Computed values

crystal	system	functional	remark	atomic s spin population ρ$_s$ in the PAW sphere [electrons]	p-projected spin density integrated over the atomic PAW sphere [electrons]
a-InGaZnO$_4$ at a low density of 5.53 g/cm³	O atom (neighbours Ga at 1.81 Å (which has 4 O), Zn at 1.90 Å (4 O), Zn at 1.93 Å (4 O); 3.65 Å from the defect) at an O vacancy holding one H (charge 0; as H on metal; the missing O was bonded to 1 In, 2 Ga and 1 Zn; nearest metals Ga at 1.8 Å, In at 2.5 Å, Ga at 2.6 Å, Zn at 2.6 Å and Zn at 3.3 Å)	LAK on r2SCAN geometries	a learned potential made the glass; it may ionize in a larger cell; this form is never the stable one in HSE06	0.007	0.050